- Co (cobalt), (111) film, ca. 8 Å thick, outermost cobalt exchanged for rhodium: MS2 DOS within ~0.2 eV of EF 0.897 states/eV per atom, spin polarization near EF -48.87 %, largest local spin magnetic moment μ_spin 2.005 Bohr magnetons
- cubic Te (tellurium) (No. 221), (001) surface, d_slab = 16.0 Å: DFT-LDA DOS within ~0.2 eV of EF 0.632 states/eV per atom
- orthorhombic VWSi4 (No. 65), (010) surface, d_slab = 11.7 Å: optB88-vdW DOS within ~0.2 eV of EF 0.575 states/eV per atom
- CoAg (R-3m), (11-20) surface, 8.0 Å film: DFT (PBEsol) DOS within ~0.2 eV of EF 1.146 states/eV per atom, spin polarization near EF -67.85 %, largest local spin magnetic moment μ_spin 1.818 Bohr magnetons
- corundum-type titanium(III) oxide (No. 167): DFT-LDA (remark: doubtful) DOS within ~0.2 eV of EF 0.433 states/eV per atom
- rock-salt vanadium carbide, (001) surface, d_slab = 4.1 Å: r2SCAN meta-GGA DOS within ~0.2 eV of EF 0.483 states/eV per atom
- monoclinic Ni2AuAg (No. 12), (010) surface, d_slab = 8.3 Å: DFT-LDA DOS within ~0.2 eV of EF 1.295 states/eV per atom, spin polarization near EF -70.44 %, largest local spin magnetic moment μ_spin 0.612 Bohr magnetons
- LiLaBi2 (P4/nmm), (100) surface, 9.1 Å film: PBEsol+D3(BJ) DOS within ~0.2 eV of EF 0.440 states/eV per atom